Computed values

compound  symmetry  case  theory  remark  result
Re  P63/mmc, #194  self-supporting film (orientation (10-11), thickness 1.05 nm), 10-atomic-layer slab, Re-terminated on both sides with an unrelaxed first interlayer spacing of 0.35 Å  RPBE on rescaled r2SCAN geometries  this method missed its lab check on elements' work functions  WF 4.79 eV
p(2×2) buckled-dimer reconstruction of clean Si(100)  -  band of the Hf-Cl stretch of Cl bonded to Hf (the higher in wavenumber of 2 such; one mode per cell) at the reacting site before the step HfCl3* → HfCl2* + Cl* (earlier: HfCl4 dissociates at its bond to Cl), cell area 1.2 nm²  r2SCAN+rVV10  not checked against measurements  IR intensity per cell with the field normal to the surface 19 km/mol
4H-SiC  -  defect pair of magnesium on the silicon site and the fluorine interstitial, 4H host, defect charge -1, C1 with pseudo-Cs symmetry  RPBE at r2SCAN's lattice  the structure changed as it relaxed; further local modes may be missing  F-C bond distance at the defect site 1.445 Å; Mg-F bond distance at the defect site 1.793 Å
a shorted capacitor of polar (Pca21) Hf0.5Zr0.5O2 (001) on Ti-ended TiN(111) and under RuAl(110)  -  8 cation planes thick, ordered alloy, rock-salt TiN and CsCl-type RuAl strained to fit the film, abrupt single-domain model, polarization counted from cubic fluorite, polarized toward the top interface  TASK on r2SCAN+rVV10 geometries  the same calculation in HSE06 missed its lab check  Schottky barrier for electrons ΦBn (P away from the contact) 1.28 eV; n-type Schottky barrier with polarisation pointing towards the interface 2.20 eV; hole SBH at the interface on the tail side of the polarization vector 4.08 eV; Φp (P pointing toward the interface) 3.17 eV
bare β-Si3N4(10-10)  -  surface Si atom (bonded to 3 N, and to Cl of the adsorbate; 0.3 Å above the adsorbate-free surface's top heavy atom) beside intact adsorbed SiH2Cl2, coverage 0.76 per nm²  r2SCAN+rVV10  at best metastable, as a reacted form is lower  minimum Si–N bond length 1.65 Å; longest Si–N bond length 1.69 Å; distance from surface Si to the bonded Cl atom of the adsorbate 2.26 Å
zinc-blende GaP  F-43m  vacancy of Ga next to interstitial H, charge 0, spin 1, about C3v symmetry, nucleus: Ga with 4 P at 2.34 to 2.37 Å, 2.34 Å from the atom with the most spin, mean of 3 alike  HSE  the isotropic part lacks core polarization  A_iso(⁶⁹Ga) -24.8 MHz; b(⁶⁹Ga) (axial hf term, A∥ = a + 2b) -0.67 MHz
a-InGaO (In:Ga = 1:2)  -  O atom (bonded to 1 In and 2 Ga at 1.81 to 2.20 Å) (the higher in coupling of 2 such), sample 6, generated by quenching, no defect introduced  HSE06 on r2SCAN geometries  such values missed their lab check; a learned potential made the glass  C_Q (e²qQ/h) of ¹⁷O 6.72 MHz
clean monoclinic HfO2(001) slab  -  surface O atom (bonded to Hf, and to Si of the adsorbate; 0.8 Å above the adsorbate-free surface's top heavy atom) beside reacted Si2Cl6 (split into Cl4Si2 (on O) and 2 × Cl (on Hf)), adsorbate coverage of 0.95 per nm²  PBEsol ΔSCF on r2SCAN+rVV10 geometries  its lab check passed, but had no case like this; the surface is metastable, as it has a lower form; other products may be lower  O 1s binding energy (referenced to the vacuum level of the adsorbate-free surface, calibrated to one measured line) 536.24 eV; ΔEB(O 1s) relative to the substrate line 0.06 eV
free-standing (-111) slab of monoclinic (P21/c) ZrO2 with 6 cation layers  -  with 2 H2O taken up on each face, doped with 1 La for Zr and 1 interstitial H per 44 Å² cell, dopants in the middle layers  r2SCAN on r2SCAN+rVV10 geometries  not checked against measurements  solution energy E_sol referenced to h-La2O3, H2O and m-ZrO2 0.849 eV per La
Os  P63/mmc, #194  Cr in solid solution  PBEsol on r2SCAN geometries  the same calculation in r2SCAN missed its lab check on differences between solutes  equilibrium Ea for diffusion via vacancies, from the ground-state site 6.57 eV
amorphous In-Ga oxide (In:Ga = 1:5)  -  Ga atom (bonded to 4 O; 3.74 Å from the defect) at interstitial H (charge +1; as a hydroxyl; nearest metals Ga at 2.3 Å, Ga at 2.5 Å, Ga at 2.6 Å, Ga at 3.0 Å and Ga at 3.2 Å)  r²SCAN  not checked against measurements; a learned potential made the glass; without the cell's charged background, about 0.2 eV higher per unit of positive charge; with the core hole its sign may differ  ΔEB(Ga 1s, initial state) with respect to the pristine-film Ga average 0.09 eV; defect-induced initial-state shift in the Ga 1s binding energy of the same atom 0.13 eV
Si0.5Ge0.5(100), with OH on each dimer's Si and H on its Ge, on alternate sides of the row  -  band of the Ge-H stretch of GeH bonded to three Si (one mode per cell) at the reacting site before the step O-H* + HfCl4 → O-HfCl3* + HCl, 1.2 nm² cell  GGA-PBEsol  not checked against measurements; one random arrangement of the alloy; rough, from few k-points  sum of the two in-plane components of the infrared intensity per cell 65 km/mol
gaseous MoO2(NEtMe)  -  name: (ethylmethylamido)dioxomolybdenum  binary-encounter-Bethe (BEB) theory on G0W0 levels//ωB97X-D3(BJ)  not checked against measurements  total ionisation cross section σ_ion for 10 eV electrons 0.135 Å²; total ionisation cross section σ_ion for 12 eV electrons 0.684 Å²; total ionisation cross section σ_ion for 15 eV electrons 2.45 Å²; total ionisation cross section σ_ion for 20 eV electrons 6.42 Å²; total ionisation cross section σ_ion for 30 eV electrons 12.3 Å²; total ionisation cross section σ_ion for 50 eV electrons 17.4 Å²
In2O3 in the amorphous state  -  H atom (of a hydroxyl; nearest O at 0.985 and 1.82 Å; its O has In at 2.27 Å (which has 5 O), In at 2.30 Å (4 O), In at 2.31 Å (5 O)) at an O vacancy holding two H (charge +2; as one H on metal and a hydroxyl; the missing O was bonded to 3 In; nearest metals In at 2.2 Å, In at 2.3 Å, In at 2.4 Å, In at 3.2 Å and In at 3.2 Å)  HSE06 on r2SCAN geometries  such values missed their lab check, which had only other elements; a learned potential made the glass  C_Q (e²qQ/h) of ²H 0.231 MHz; ηQ 0.06
a-SiO2-coated a-InGaZnO4  -  added N atom (bonded to 1 O at 1.43 Å, 1 Si at 1.83 Å and 2 In at 2.12 to 2.13 Å; 1.9 Å into the amorphous InGaZnO4 from the interface) at an O vacancy with 2 N in place of 2 O beside it (charge +2; 1.1 Å into the amorphous InGaZnO4 from the interface) in a stack  HSE  one small model of the interface; includes a wider rearrangement of the stack; an unsure alignment  IAO atomic charge of nitrogen in the electronic ground state -0.55 e
MgSiO3 in the amorphous state  -  reaction Mg-O + H2 → Mg-H + H-O of one molecule with one Mg-O bond, for a single typical 2.21 Å bond, target Mg 5-fold coordinated by O, leaving O attached to 2 Si and 1 Mg at 90° and 120° to the bond  r2SCAN+rVV10  barely checked against measurements; a learned potential made the glass; other bonds change too; probably about 0.2 eV too low, to judge by coupled cluster on molecules; the search is unsure in glasses with a metal; the highest of 2 saddles  energy of the transition state with respect to the separated reactants (free molecule and glass) 2.58 eV; reaction barrier measured from the molecule's most stable state beside the bond 2.65 eV